{"formula": "Ga-N bond breaking by HF(aq) in GaN modeled as a Ga(OH)F(H2O)-NHGa(OH)2(H2O) cluster", "case": "3 further explicit waters, etchant at 1 mol/L, a path on which the metal first binds the new group", "xc": "B3LYP-D4/C-PCM", "remark": "this method missed its lab check; the metal has fewer neighbors than in many solids, so may react far more easily than its film; the metal may hold too few waters; ωB97M-V's barriers on metals are below measured ones; forms with a further bridge, which can be much lower, were left out", "rise in G at 25 °C evaluated between the same two points as the ωB97M-V barrier [kJ mol⁻¹]": 62.5}
{"formula": "monoclinic hafnium dioxide", "sg": "P21/c", "case": "In_{Hf}-Li_{i} complex, charge -1, spin 1/2, about C1 symmetry, nucleus: O with 4 Hf at 2.14 to 2.24 Å, 3.84 Å from the atom with the most spin", "xc": "r²SCAN on HSE06 geometries", "remark": "this charge is never the stable one; in a test radical the isotropic part was over 25% off the all-electron value", "isotropic hyperfine interaction with the oxygen-17 nucleus [MHz]": -4.91, "axial component of the ¹⁷O hyperfine tensor, (A∥ − A_iso)/2 [MHz]": -3.37}
{"formula": "cubic indium(III) phosphide", "sg": "F-43m", "case": "S_P at the P core of the 30° Shockley partial dislocation, Burgers vector 1/6⟨112⟩, line along ⟨110⟩, glide plane (111), core structure: glide set, with its core atoms paired along the line, one defect per 16.7 Å of line", "xc": "HSE06 on r²SCAN geometries", "remark": "not checked against measurements", "most stable charge state at the dislocation core with the Fermi level at mid-gap [e]": 1, "ground-state charge of the defect in bulk material away from the dislocation, E_F at the middle of the band gap [e]": 1}
{"formula": "amorphous InZnO_x (In/Zn = 5/1)", "case": "O atom (bonded to 4 In; 3.54 Å from the defect) at an O vacancy with one H 3.4 Å away (charge -1; as H on metal; the missing O was bonded to 3 In and 1 Zn; the metals nearest to the vacant site are In at 1.7 Å, In at 2.0 Å, In at 2.4 Å, In at 2.5 Å and Zn at 3.7 Å)", "xc": "LAK on r²SCAN geometries", "remark": "such values missed their lab check; a learned potential made the glass; the structure isn't a minimum in HSE06; it may ionize in a larger cell; metals trap two of the electrons, and in HSE06 such forms are almost never as stable as charge +1", "nuclear quadrupole coupling constant C_Q of ¹⁷O [MHz]": 2.99}
{"formula": "clean rutile TiO2(110) surface", "case": "Ti atom (in Cl3Ti; bonded to 3 Cl, and to 3 O of the surface) of the adsorbed product of the step TiCl4 → TiCl3* + Cl*, coverage 0.87 per nm²", "xc": "r²SCAN ΔSCF on r²SCAN+rVV10 geometries", "remark": "its lab check passed, but had no case like this; its calibration, in a metal, may not carry over; the product may have lower forms; less sure for a transition metal in a compound", "Ti 2p3/2 BE (vs. E_vac of the adsorbate-free surface, one-point calibration to experiment) [eV]": 463.57}
{"formula": "S at the (11-22)[1-100] symmetric tilt grain boundary in hcp Ru", "case": "one solute atom per 0.95 nm²", "xc": "RPBE", "remark": "the same calculation in r2SCAN missed its lab check", "energy change on moving the solute from a substitutional site in bulk Ru to the most stable segregation site [eV]": -0.82}
{"formula": "bixbyite In2O3", "sg": "Ia-3", "case": "Zn on In's site next to interstitial F, charge -1, spin 1/2, on the In site with 6 O at a mean 2.18 Å, about C1 symmetry, nucleus: In with 1 F at 2.15 Å and 6 O at 2.15 to 2.28 Å, 2.2 Å from the atom with the most spin", "xc": "DD-PBE0 on HSE06 geometries", "e²Qq/h of ¹¹⁵In [MHz]": -100, "Voronoi spin population of the atom [electrons]": -0.004}
{"formula": "3C-silicon carbide", "case": "Cu_{Si}, 3C polytype, charge -1, spin 1, about C3v symmetry, nucleus: C with 4 Si at 1.87 to 1.90 Å, 4.8 Å from the atom with the most spin, mean of 3 alike", "xc": "r²SCAN on HSE06 geometries", "remark": "in a test radical the isotropic part was over 25% off the all-electron value", "¹³C Fermi contact term a [MHz]": 3.07, "dipolar ¹³C hyperfine coupling constant T (A∥ = a_iso + 2T) [MHz]": 1.13}
{"formula": "tetragonal tungsten disilicide", "sg": "I4/mmm", "case": "He_{i}, most stable site, He next to 4 Si", "xc": "r2SCAN", "QTAIM atomic charge q(He) [e]": -0.28, "helium atomic volume V from Bader partitioning [Å³]": 3.4}
{"formula": "cubic AlSc", "sg": "Pm-3m", "case": "K_{Al}", "xc": "PBEsol on r²SCAN geometries", "remark": "not checked against measurements", "defect formation energy of dissolved K, chemical potentials fixed by bulk K and bulk Al [eV]": 4.36}
{"formula": "amorphous In-Ga-Zn oxide (In:Ga:Zn = 2:1:2)", "case": "Ga atom (with a share of the trapped electrons; neighbours O at 1.86, 1.90 and 1.93 Å; nearest metal Ga at 2.39 Å; 2.55 Å from the defect) at interstitial H (charge -1; as a hydroxyl; nearest metals Ga at 2.3 Å, Ga at 2.5 Å, Ga at 2.6 Å, Zn at 2.6 Å and In at 2.6 Å)", "xc": "LAK on r²SCAN geometries", "remark": "such values missed their lab check; a learned potential made the glass; metals trap two of the electrons, and in HSE06 such forms are almost never as stable as charge +1; includes a lasting rearrangement of the glass", "⁷¹Ga quadrupolar coupling constant C_Q [MHz]": 22.1, "electric-field-gradient (EFG) asymmetry η": 0.85}
{"formula": "amorphous InGaZnO_x (In/Ga/Zn molar ratio 2/3/1)", "case": "O atom (bonded to 1 In, 1 Ga and 1 Zn; 3.68 Å from the defect) at an O vacancy (charge +2; the missing O was bonded to 4 In; nearest metals In at 2.0 Å, In at 2.3 Å, In at 2.3 Å, In at 2.4 Å and Ga at 3.8 Å)", "xc": "HSE06 on r²SCAN geometries", "remark": "such values missed their lab check; a learned potential made the glass; includes a lasting rearrangement of the glass", "nuclear quadrupole coupling constant C_Q of ¹⁷O [MHz]": 4.65}
{"formula": "the reaction SiH3Cl* → SiH3* + Cl* on Si-terminated C54-TiSi2(111) precovered with 4.4 CH3CH(CH3)O per nm²", "case": "1.36 nm² cell", "xc": "harmonic transition-state theory on RPBE//rev-vdW-DF2", "remark": "the layer has a lower arrangement that the search missed; the saddle has no imaginary mode on a rigid slab; the surface itself rearranges; counts from the reactant's rearranged layer; the top may be too high, as its layer is in a higher form than the reactant's; the search may have missed a lower arrangement of the layer; further bonds break past the saddle", "decadic logarithm of the reactive sticking coefficient at 300 °C in the absence of blocking by the layer": -19.5}
{"formula": "(101) face of α-cristobalite (SiO2) bearing 4.9 single silanols (≡Si–OH) per square nanometre", "case": "reaction Zn-O-H* + GaMe3 → Zn-O-GaMe2* + CH4 (next cycle's ligand exchange; following O-H* + ZnMe2 → O-ZnMe* + CH4 and then O-ZnMe* + H2O → O-Zn(OH)* + CH4; the grafted Zn is bonded to one O and one OH of the surface), 1.63 nm² cell", "xc": "RPBE//r²SCAN+rVV10", "remark": "not checked against measurements", "pre-reaction adsorption energy (negative = energetically favorable) [eV]": -0.19, "energy of the separated products relative to the separated reactants [eV]": -0.68, "reaction energy ΔE from non-interacting reactants to adsorbed products, desorption not included [eV]": -0.63, "desorption energy of the gaseous byproduct [eV]": -0.05}
{"formula": "ordered Hf0.5Zr0.5O2", "sg": "Pc", "case": "Ta_{Hf}-H_{i} complex, net spin 1 μB at charge +1 and 0 μB at charge 0, in a metastable form at charge +1", "xc": "r2SCAN", "remark": "one charge is never the lowest (negative U); one vibration describes it poorly; from an extrapolated curve; such values missed their lab check", "Huang–Rhys factor for lattice relaxation after the charge-state change +1 → 0, evaluated in charge state 0": 47}
{"formula": "defect complex of an oxygen vacancy and an added hydrogen atom near the a-HfO2/a-SiO2 heterointerface", "case": "0.8 Å into the amorphous SiO2 from interface 1", "xc": "TASK", "remark": "one site in one model; a metastable level in HSE06; includes a wider rearrangement of the stack; the same calculation in HSE06 missed its lab check", "(0/-1) charge transition level above the a-HfO2 VBM [eV]": 2.62}
{"formula": "SnO2(110) (rutile, initially clean) following 1:2 O-to-F exchange of 3.1 O/nm²", "case": "1.29 nm² cell", "xc": "r²SCAN+rVV10", "remark": "from a provisional projection; sensitive to the slab's thickness", "initial-state average ICOHP of the back bonds to O left unbroken, for surface Sn that gains 1 added F neighbors [eV]": -4.66, "post-modification mean ICOHP of surviving back bonds to O at surface Sn bonded to 1 added F [eV]": -4.62}
{"formula": "B4 zinc(II) oxide", "case": "Ba_{Zn}, neutral, 1e20 defects/cm³", "xc": "PBEsol (partly with r²SCAN force constants) + T-matrix and Boltzmann transport", "remark": "the same calculation in r2SCAN missed its lab check; the longest shear waves are probably too slow", "⟨τ_ph-def⁻¹⟩ at 0.5 THz [ns⁻¹]": 0.15, "⟨τ_ph-def⁻¹⟩ at 1 THz [ns⁻¹]": 5.6}
{"formula": "NH2/H-terminated AlN(10-10) (one NH2 on each top-layer Al, one H on each top-layer N)", "case": "C atom (in C3H10AlN2O; bonded to 3 H and C; one of 2 alike) of the adsorbed product of the step N-AlMe(OiPr)* + N2H4 → N-Al(OiPr)(NHNH2)* + CH4 (earlier: AlMe2(OiPr) monomer binds at N-H and loses Me as CH4), coverage 1.08 per nm²", "xc": "HSE06 ΔSCF on r²SCAN+rVV10 geometries", "remark": "not checked against measurements; the product may have lower forms", "C 1s binding energy shift relative to C bonded to 3 H and C in gas-phase AlMe2(OiPr) [eV]": -0.94}
{"formula": "InGaZnO4 (amorphous, surface OH: 6.9 nm⁻²)", "case": "band of the O-H stretch of OH bonded to Ga and In (one mode per cell) at the reacting site after the step O-H* + O-AlCl2* → (O)2AlCl* + HCl (earlier: AlCl3 monomer binds at O-H and loses Cl as HCl), 1.2 nm² cell", "xc": "PBEsol", "remark": "such values missed their lab check in r2SCAN+rVV10; one small patch, and a learned potential made the glass; other bonds also changed, which the equation doesn't show; the product may have lower forms", "harmonic frequency [cm^-1]": 3694}
{"formula": "amorphous InGaZnO_x (In/Ga/Zn molar ratio 1/2/1)", "case": "O atom (bonded to 2 Ga and 1 Zn; 3.02 Å from the defect) at an O vacancy holding one H (charge -1; as H on metal; the missing O was bonded to 1 In, 1 Ga and 1 Zn; nearest metals Ga at 1.8 Å, Zn at 2.1 Å, In at 2.6 Å, Zn at 3.0 Å and Ga at 3.2 Å)", "xc": "HSE06 on r²SCAN geometries", "remark": "such values missed their lab check; a learned potential made the glass; it may ionize in a larger cell; metals trap two of the electrons, and in HSE06 such forms are almost never as stable as charge +1", "nuclear quadrupole coupling constant C_Q of ¹⁷O [MHz]": -4.86}
{"formula": "amorphous GaZnO_x (Ga/Zn = 2/1)", "case": "Zn atom (bonded to 3 O at 1.85 to 1.93 Å), defect-free, quenched sample 8", "xc": "HSE06 on r²SCAN geometries", "remark": "such values missed their lab check; a learned potential made the glass", "electric quadrupole interaction constant C_Q(⁶⁷Zn) [MHz]": 48.1}
{"formula": "alpha-aluminium oxide", "case": "C_{O}-Cl_{O} complex, charge 0, spin 1/2, about C1 symmetry, nucleus: Cl with 4 Al at 2.15 to 2.28 Å, part of the defect, 2.62 Å from the atom with the most spin", "xc": "DD-PBE0 on HSE06 geometries", "³⁵Cl nuclear quadrupole coupling constant e²qQ/h [MHz]": 13.1, "Voronoi spin population of the atom [electrons]": 0.056}
{"formula": "clean (111) surface of iridium", "case": "O atom (bonded to 3 Ir of the surface; one of 2 alike) of the adsorbed product of the step O2 → O* + O* (O2 dissociates at its O-O bond), coverage 0.98 per nm²", "xc": "r²SCAN on r²SCAN+rVV10 geometries", "remark": "the product may have lower forms", "initial-state Bader charge of O (no core hole) [e]": -0.76, "Bader charge on core-ionised O, counting the hole's positive charge [e]": -0.62, "increase in the adsorbate's Bader electron population with the core hole (an overestimate of the charge transfer)": 0.86}